*CH3N(CH3)CH2C(CH3)(O)O → *CH3N(CH2)CH2C(CH3)(O)O + *H over Cu(111) by rev-vdW-DF2 (remark: not checked against measurements) -> reaction energy (each species adsorbed separately) 0.64 eV
elementary step H2(ads) + Cl(ads) → HCl(ads) + H(ads) on Mo(321) by r²SCAN+rVV10//rev-vdW-DF2 (remark: not checked against measurements) -> reaction energy (each species adsorbed separately) 1.78 eV